First-principles data

Within HSE06+rVV10 on r2SCAN+rVV10 geometries, Hf adatom on free-standing 1T-phase PtSe2 monolayer with a single Pt monovacancy (remark: the same calculation in r2SCAN+rVV10 missed its lab check; may not be converged; the atom pulls one of the sheet's from its place; a much deeper state that heals the lattice may be missing) is found to have a binding energy (at its deepest site, against the free atom, positive if bound) of 13.26 eV.
The Ti-O pair (Ti on Al's site and interstitial O) in Al in Fm-3m (108-site supercell) was studied in RPBE on rescaled r2SCAN geometries (remark: not checked against measurements; takes r2SCAN's k-mesh correction, which is too large for this functional; the interaction reaches far, so further shells and periodic images may matter), where its binding energy (of the most stable configuration found, positive if they attract) equals 0.100 eV.
lone sodium adatom on suspended monolayer 1H-WSe2 with one oxygen dopant replacing an Se atom of the upper face was studied in r2SCAN+rVV10 (remark: this method missed its lab check), where its binding energy (at its deepest site, against the free atom, positive if bound) equals 1.28 eV, its energy relative to the free atom (at the transition state for passing through) equals 4.49 eV, its energy relative to bulk Na (at its deepest site) equals -0.15 eV, its energy relative to bulk Na (at the transition state for passing through) equals 5.62 eV, its energy relative to an adatom on the pristine sheet (at its deepest site) equals -0.48 eV and its energy relative to an adatom on the pristine sheet (at the transition state for passing through) equals 5.29 eV.
Within r2SCAN+rVV10, one Mn atom on a substrate-free 1H-WS2 single layer with an isolated S vacancy in the upper atomic plane of S (remark: this method missed its lab check) is found to have a binding energy (at its deepest site, against the free atom, positive if bound) of 3.22 eV, an energy relative to the free atom (at the transition state for passing through) of 2.25 eV, an energy relative to bulk Mn (at its deepest site) of 0.23 eV, an energy relative to bulk Mn (at the transition state for passing through) of 5.71 eV, an energy relative to an adatom on the pristine sheet (at its deepest site) of -2.59 eV and an energy relative to an adatom on the pristine sheet (at the transition state for passing through) of 2.88 eV.
The Mg-C pair (Mg on Cu's site and interstitial C) in Cu in Fm-3m, No. 225 (3.03 Å pair in a 108-site cell, 3 host atoms common to both first shells, C–Cu coordination number 6) was studied in PBEsol on rescaled r2SCAN geometries (remark: not checked against measurements), where its binding energy (positive if they attract) equals 0.143 eV.
The Al-O pair (Al on Si's site and O off-centre on a vacant Ni site) in NiSi in Pnma (MnP type structure, 96-site supercell, 4.46 Å apart, on lattice sites 3.75 Å apart, sharing no host neighbours, O beside 3 Si) was studied in PBEsol on rescaled r2SCAN geometries (remark: not checked against measurements; may include binding to the vacancy beside O), where its binding energy (positive if they attract) equals 0.067 eV.
Within HSE06+rVV10 on r2SCAN+rVV10 geometries, lone cobalt adatom on suspended monolayer 1H-WS2 with one oxygen dopant replacing an S atom of the upper face (remark: the same calculation in r2SCAN+rVV10 missed its lab check) is found to have a binding energy (at its deepest site, against the free atom, positive if bound) of 1.11 eV, an energy relative to the free atom (at the transition state for passing through) of 2.88 eV, an energy relative to an adatom on the pristine sheet (at its deepest site) of 0.02 eV and an energy relative to an adatom on the pristine sheet (at the transition state for passing through) of 4.02 eV.
a single Pd adatom on suspended single-layer 1H-MoS2 containing one S vacancy in its upper face, at 2% biaxial tension was studied in HSE06+rVV10 on r2SCAN+rVV10 geometries (remark: the same calculation in r2SCAN+rVV10 missed its lab check), where its binding energy (at its deepest site, against the free atom, positive if bound) equals 4.30 eV, its energy relative to the free atom (at the transition state for passing through) equals 0.39 eV, its energy relative to an adatom on the pristine sheet (at its deepest site) equals -2.03 eV and its energy relative to an adatom on the pristine sheet (at the transition state for passing through) equals 2.66 eV.
lone tin adatom on suspended monolayer 1H-MoS2 with one oxygen dopant replacing an S atom of the upper face was studied in rev-vdW-DF2 on r2SCAN+rVV10 geometries (remark: the same calculation in r2SCAN+rVV10 missed its lab check), where its binding energy (at its deepest site, against the free atom, positive if bound) equals 1.41 eV, its energy relative to the free atom (at the transition state for passing through) equals 4.53 eV, its energy relative to an adatom on the pristine sheet (at its deepest site) equals -0.20 eV and its energy relative to an adatom on the pristine sheet (at the transition state for passing through) equals 5.74 eV.
one Ti atom on free-standing pristine monolayer 1H-MoTe2 was studied in rev-vdW-DF2 on r2SCAN+rVV10 geometries (remark: the same calculation in r2SCAN+rVV10 missed its lab check), where its binding energy (at its deepest site, against the free atom, positive if bound) equals 4.78 eV and its energy relative to the free atom (at the transition state for passing through) equals -1.59 eV.
Within HSE06+rVV10 on r2SCAN+rVV10 geometries, one Mo atom on free-standing graphene with a divacancy whose 4 rim atoms each carry one H (remark: the same calculation in r2SCAN+rVV10 missed its lab check; a lower state that displaces an atom of the sheet isn't counted) is found to have a binding energy (at its deepest site, against the free atom, positive if bound) of 1.60 eV and an energy relative to an adatom on the pristine sheet (at its deepest site) of -1.34 eV.
Within RPBE on r2SCAN+rVV10 geometries, one Ir atom on free-standing pristine graphene, at 4% biaxial tension (remark: the same calculation in r2SCAN+rVV10 missed its lab check) is found to have a binding energy (at its deepest site, against the free atom, positive if bound) of 0.95 eV and an energy relative to the free atom (at the transition state for passing through) of 4.57 eV.